First-principles data

| crystal | system | functional | remark | result |
|---|---|---|---|---|
| CHOH adsorbed on Mo(110) with an F precoverage of 10.7 nm⁻² | 1.12 nm² cell | optB88-vdW//rev-vdW-DF2 | the same calculation in rev-vdW-DF2 missed its lab check on clean surfaces; the layer rearranges into a higher form than its reference, and a lower one may exist; the layer has a lower arrangement that the search missed | formation energy referenced to gas-phase CH4, H2O and H2 1.06 eV |
| HF-induced Si–C bond rupture in Si(CH2SiH3)(OH)2-CH2SiH3 (a molecular model of SiC or SiCO) in aqueous media | 3 further explicit waters, etchant at 1 mol/L, dissociative path | PBE0-D3(BJ)/SMD//B3LYP-D4 | this method missed its lab check; no saddle was found, so a constrained structure stands in for it | G_rel of TS3 (forming Si···F bond, 3 H transfers, zero at separated reactants, 25 °C) 128.1 kJ/mol |